Computed values

monoclinic HfO2 in P2_1/c, no. 14, Fe at the Hf position (Fe(Hf)), charge 0, spin 2, about C1 symmetry, nucleus: O with 1 Fe at 2.02 Å and 2 Hf at 2.06 to 2.12 Å, 2.02 Å from the atom with the most spin | HSE06 (remark: the ground state is unsure) | l = 1 component of the spin population in the atom's PAW sphere 0.131 electrons
β-MoSi2 in P6_222, no. 180, Al interstitial defect (Al(i)), atoms exchanged with reservoirs of the pure elements | r²SCAN with HSE06 band edges (remark: an unsure finite-size correction; a lower state may be missing; the guest may have taken a host atom's site; not checked against measurements) | formation energy for EF in the middle of the band gap 6.65 eV | most stable charge state with the Fermi level at midgap 1 e